First-principles data

DFT (r2SCAN) gives an O atom (bonded to 2 In, 1 Ga and 1 Zn; 2.78 Å from the defect) at an O vacancy holding one H (charge +1; as H on metal; the missing O was bonded to 3 In and 1 Zn; nearest metals In at 2.1 Å, In at 2.1 Å, In at 2.5 Å, Zn at 2.7 Å and Ga at 3.1 Å) in amorphous InGaZnO4 (cooled at 3 K/ps) (remark: such values missed their lab check; a learned potential made the glass) a ¹⁷O quadrupolar coupling constant C_Q of -1.84 MHz and a quadrupolar asymmetry of 0.32.
HSE06 on r2SCAN geometries gives an O atom (bonded to 4 In; 3.70 Å from the defect) at an O vacancy holding one H (charge +1; as H on metal; the missing O was bonded to 4 In; nearest metals In at 2.0 Å, In at 2.1 Å, In at 2.4 Å, In at 2.4 Å and In at 3.7 Å) in In2O3 with an amorphous structure (remark: such values missed their lab check; a learned potential made the glass) a ¹⁷O quadrupolar coupling constant C_Q of 3.64 MHz.